Simulation summary

VASP (PBEsol with hybrid band edges) predicts that CuI grown at 350 °C with anion share 0.66, incorporating 15% CuBr and 10^19.5 zinc atoms per cm³ has a log10 of the holes per cm³ of 18.77 and an acceptor level of 0.163 eV.
VASP (PBEsol with hybrid band edges) gives BAs:Be (N_Be = 10^19.55 cm⁻³, T_growth = 880 °C, anion share = 0.2) a log10 of the holes per cm³ of 19.55, an acceptor level of 0.0474 eV and a supersaturation of 0.179 eV.
HSE (33% exact exchange) defect energies in mass action predicts that GaP, doped with 10^17.6 cm⁻³ Zn, grown at 1000 °C with anion share 0.4 and 10^−2 bar of hydrogen, annealed at 500 °C has a log10 of the holes per cm³ of 17.52 and a supersaturation of -0.916 eV.
Our DFT code (r2SCAN) predicts that MoS2 grown at 1100 °C with anion share 0.8, incorporating 50% WS2 and 10^20.61 tantalum atoms per cm³ has a log10 of the holes per cm³ of 20.61 and a supersaturation of -0.180 eV.
VASP (PBEsol) predicts that 500 °C-grown Si_(1−x)Ge_x:Ga (x = 35%, Ga concentration 10^20 cm⁻³) has a log10 of the holes per cm³ of 20.00 and a supersaturation of 0.0659 eV.
VASP (PBEsol with hybrid band edges) predicts that 950 °C-grown Si with 10^19.3/cm³ Ga doping has a log10 of the holes per cm³ of 19.30, a log10 of the solubility per cm³ of 19.59 and a supersaturation of -0.134 eV.
Our DFT code (r2SCAN) gives 1050 °C-grown Si with 10^18/cm³ In doping a log10 of the holes per cm³ of 17.69, a log10 of the solubility per cm³ of 17.96 and a supersaturation of 0.0122 eV.
VASP (PBEsol with hybrid band edges) gives Zn-doped CuInSe2 (10^17.2 cm⁻³) grown at 600 °C with an anion share of 1 and a Cu share of 1 a log10 of the holes per cm³ of 17.22, an acceptor level of 0.0546 eV and a supersaturation of -0.783 eV.
VASP (PBEsol with hybrid band edges) gives GaP–AlP alloy (40% AlP) doped with Be to 10^19.3 cm⁻³, grown at 1000 °C, anion share 0.5 and a hydrogen partial pressure of 10^−1 bar, with a post-growth anneal at 550 °C a log10 of the holes per cm³ of 18.48, a log10 of the compensating charge per cm³ of 18.77 and a supersaturation of -0.143 eV.
HSE (25% exact exchange in Si, 33% in Ge) defect energies with mass action predicts that silicon containing 10^20.4 boron atoms per cm³, grown in a 10^−4 bar hydrogen atmosphere at 1200 °C and then heat-treated at 600 °C has a log10 of the holes per cm³ of 20.40, a log10 of the compensating charge per cm³ of 12.76 and a supersaturation of 0.420 eV.
Our DFT code (r2SCAN) gives WS2–WSe2 alloy (25% WSe2) doped with Ta to 10^20.5 cm⁻³, grown at 850 °C, anion share 0.6 and a hydrogen partial pressure of 10^−3 bar, with a post-growth anneal at 775 °C (remark: hydrogen from H2 or its compound with the anion, whichever gives it the lower chemical potential) a log10 of the holes per cm³ of 20.50 and a supersaturation of -0.130 eV.
VASP (PBEsol with hybrid band edges) gives ZnSe grown at 800 °C with anion share 0.5, incorporating 33% ZnTe and 10^17 arsenic atoms per cm³ a log10 of the holes per cm³ of 15.08, a log10 of the solubility per cm³ of 17.09 and a supersaturation of -0.0334 eV.
Our DFT code (r2SCAN) gives SnSe doped to 10^19.9 cm⁻³ with sodium and grown at 700 °C in 10^−3 bar of hydrogen with the anion chemical potential a fraction 1 of the way from the anion-poor to the anion-rich limit a log10 of the holes per cm³ of 20.43, an acceptor level of 0.00104 eV and a supersaturation of -0.245 eV.
Our DFT code (r2SCAN) predicts that 900 °C-grown Ge with 10^20.22/cm³ Ga doping has a log10 of the holes per cm³ of 20.22, a log10 of the solubility per cm³ of 20.94 and a supersaturation of -0.604 eV.
VASP (PBEsol) gives GaAs grown at 800 °C and anion share 0 with Mg and O doping concentrations of 10^17 and 10^15 cm⁻³ a log10 of the holes per cm³ of 17.44, a log10 of the compensating charge per cm³ of 14.12 and a supersaturation of 0.739 eV.
VASP (PBEsol with hybrid band edges) gives 700 °C-grown Ge with 10^18/cm³ Al doping a log10 of the holes per cm³ of 18.00, an acceptor level of 0.00694 eV and a supersaturation of -0.825 eV.
Our DFT code (r2SCAN) predicts that GaSb:Zn (N_Zn = 10^18.87 cm⁻³, T_growth = 400 °C, anion share = 0.6) has a log10 of the holes per cm³ of 18.87, a log10 of the solubility per cm³ of 20.58 and a supersaturation of -0.691 eV.
Our DFT code (r2SCAN) predicts that a 4H-SiC crystal grown in hydrogen (10^−4 bar, 1600 °C, anion share 1) with Al incorporated at 10^18.1 cm⁻³ and then heat-treated at 1600 °C (remark: hydrogen from H2 or its compound with the anion, whichever gives it the lower chemical potential) has a log10 of the holes per cm³ of 17.52, a log10 of the solubility per cm³ of 20.07 and a supersaturation of -1.32 eV.
VASP (PBEsol) gives GaSb grown in a hydrogen ambient (10^−1 bar, 400 °C, anion share 1) with Be at a doping level of 10^18.35 cm⁻³ and given a post-growth anneal at 400 °C a log10 of the holes per cm³ of 18.63, an acceptor level of 0.0100 eV and a supersaturation of -0.566 eV.
VASP (PBEsol) predicts that ZnTe:P (N_P = 10^19.45 cm⁻³, T_growth = 1000 °C, anion share = 1) has a log10 of the holes per cm³ of 19.67, an acceptor level of 0.0447 eV, a log10 of the compensating charge per cm³ of 15.32 and a supersaturation of -0.0609 eV.
Our DFT code (r2SCAN) predicts that SnS, doped with 10^19.25 cm⁻³ Na, grown at 250 °C with anion share 1 has a log10 of the holes per cm³ of 19.39 and a supersaturation of -0.163 eV.
HSE06 defect energies in mass action predicts that WS2:Ta (N_Ta = 10^20.5 cm⁻³, T_growth = 1100 °C, anion share = 0.6) has a log10 of the holes per cm³ of 20.50, a log10 of the solubility per cm³ of 20.75 and a supersaturation of -0.180 eV.
Our DFT code (r2SCAN) predicts that GaAs grown in a hydrogen ambient (10^−1 bar, 500 °C, anion share 0.5) with Be at a doping level of 10^16.4 cm⁻³ and given a post-growth anneal at 400 °C has a log10 of the holes per cm³ of 16.39 and a supersaturation of -1.13 eV.
Our DFT code (r2SCAN) gives GaSe, doped with 10^17.5 cm⁻³ P, grown at 900 °C with anion share 1 a log10 of the holes per cm³ of 16.62, a log10 of the compensating charge per cm³ of 14.09 and a supersaturation of -0.246 eV.
VASP (PBEsol with hybrid band edges) gives magnesium-doped CuScO2 with a dopant concentration of 10^17.5 cm⁻³, annealed at 450 °C after growth at 450 °C, an anion share of 0.4, a copper share of 1 and a hydrogen partial pressure of 10^0 bar (remark: hydrogen from H2 or its compound with the anion, whichever gives it the lower chemical potential) a log10 of the holes per cm³ of 16.94, a log10 of the compensating charge per cm³ of 16.32 and a supersaturation of -0.335 eV.
HSE with exchange set by host (25% Si, 33% Ge) gives 800 °C-grown Ge_(1−x)Si_x:Ga (x = 10%, Ga concentration 10^20.1 cm⁻³) a log10 of the holes per cm³ of 20.10, a log10 of the solubility per cm³ of 20.58 and a supersaturation of -0.307 eV.
Our DFT code (r2SCAN) gives SnS with 10% SnSe, doped with 10^18.55 cm⁻³ Li, grown at 400 °C with anion share 1 a log10 of the holes per cm³ of 19.79.
HSE (25% exact exchange, 33% in cubic BN) defect energies in mass action gives diamond (C) doped with boron to 10^20.37 cm⁻³ at a growth temperature of 1700 °C a log10 of the holes per cm³ of 19.77, a log10 of the solubility per cm³ of 19.82 and a supersaturation of 0.505 eV.
HSE (33% exact exchange) defect energies in mass action gives GaSb with 14% AlSb, doped with 10^19.8 cm⁻³ Zn, grown at 700 °C with anion share 0.9 and 10^−1 bar of hydrogen, annealed at 400 °C a log10 of the holes per cm³ of 19.80, a log10 of the solubility per cm³ of 20.57 and a supersaturation of -0.398 eV.
VASP (PBEsol with hybrid band edges) gives ZnTe, doped with 10^18.85 cm⁻³ Li and 10^20.7 cm⁻³ S, grown at 1000 °C with anion share 1 a log10 of the holes per cm³ of 18.70, a log10 of the compensating charge per cm³ of 18.01 and a supersaturation of -0.0170 eV.
VASP (PBEsol with hybrid band edges) gives WSe2 grown at 1100 °C with anion share 0.8, incorporating 10% WS2 and 10^20.7 niobium atoms per cm³ a log10 of the holes per cm³ of 20.70, an acceptor level of 0.144 eV, a log10 of the solubility per cm³ of 20.76 and a supersaturation of -0.0388 eV.
VASP (PBEsol with hybrid band edges) gives GaAs–AlAs alloy (25% AlAs) doped with Be to 10^18.35 cm⁻³, grown at 850 °C, anion share 0.65 and a hydrogen partial pressure of 10^−1 bar, with a post-growth anneal at 400 °C a log10 of the holes per cm³ of 18.23, an acceptor level of 0.0324 eV, a log10 of the compensating charge per cm³ of 15.72 and a supersaturation of -0.738 eV.